First-principles data

HfRhSn (space group P-62c, no. 190); r2SCAN; volume per atom 19 Å³ per atom